Computed values

[binary-encounter-Bethe (BEB) theory on G0W0 levels//ωB97X-D3(BJ)] gaseous Li(OAc), name: (acetato)lithium (remark: not checked against measurements): electron energy at the peak of the ionization cross section = 82 eV
[binary-encounter-Bethe (BEB) theory on G0W0 levels//ωB97X-D3(BJ)] gaseous GeBr3I, name: tribromoiodogermane (remark: not checked against measurements): electron energy at the peak of the ionization cross section = 58 eV
[binary-encounter-Bethe (BEB) theory on G0W0 levels//ωB97X-D3(BJ)] gaseous ZnEt2(SMe2), name: (dimethyl sulfide)diethylzinc (remark: not checked against measurements): electron energy at the peak of the ionization cross section = 74 eV
[binary-encounter-Bethe (BEB) theory on G0W0 levels//ωB97X-D3(BJ)] gaseous GeHI, name: iodogermylene (remark: not checked against measurements): electron energy at the peak of the ionization cross section = 50 eV
[binary-encounter-Bethe (BEB) theory on G0W0 levels//ωB97X-D3(BJ)] gaseous ZnF2, name: zinc difluoride (remark: not checked against measurements): electron energy at the peak of the ionization cross section = 126 eV
[binary-encounter-Bethe (BEB) theory on G0W0 levels//ωB97X-D3(BJ)] gaseous AlMeEt, name: ethyl(methyl)aluminium (remark: not checked against measurements): electron energy at the peak of the ionization cross section = 64 eV
[binary-encounter-Bethe (BEB) theory on G0W0 levels//ωB97X-D3(BJ)] gaseous SeCl(OMe), name: chloro(methoxo)selenium (remark: not checked against measurements): electron energy at the peak of the ionization cross section = 72 eV
[binary-encounter-Bethe (BEB) theory on G0W0 levels//ωB97X-D3(BJ)] gaseous SiMe2(NiPr2), name: (diisopropylamido)dimethylsilicon (remark: not checked against measurements): electron energy at the peak of the ionization cross section = 70 eV
[binary-encounter-Bethe (BEB) theory on G0W0 levels//ωB97X-D3(BJ)] gaseous Sn(nBu)Cl3, name: butyltrichlorotin (remark: not checked against measurements): electron energy at the peak of the ionization cross section = 69 eV
[binary-encounter-Bethe (BEB) theory on Hartree-Fock orbitals with an ωB97M-V threshold] gaseous SiCl3(hfac), name: trichloro(hexafluoroacetylacetonato)silane (remark: not checked against measurements): electron energy at the peak of the ionization cross section = 96 eV
[binary-encounter-Bethe (BEB) theory on G0W0 levels//ωB97X-D3(BJ)] gaseous PbF4, name: lead tetrafluoride (remark: not checked against measurements; too low, as an outer core shell is left out): electron energy at the peak of the ionization cross section = 110 eV
[binary-encounter-Bethe (BEB) theory on G0W0 levels//ωB97X-D3(BJ)] gaseous InMe2(Me-amd), name: (N,N'-dimethylacetamidinato)dimethylindium (remark: not checked against measurements): electron energy at the peak of the ionization cross section = 74 eV
[binary-encounter-Bethe (BEB) theory on G0W0 levels//ωB97X-D3(BJ)] gaseous ZnMe2(NHMe2), name: (dimethylamine)dimethylzinc (remark: not checked against measurements): electron energy at the peak of the ionization cross section = 78 eV